Simulation summary

We ran r2SCAN on Ti2Pt2Ni2InAl (space group P-4m2) (uniaxial strain ε = +0.5% along [001]) and found that its density of states within about 0.2 eV of the Fermi level is 0.762 states/eV per atom.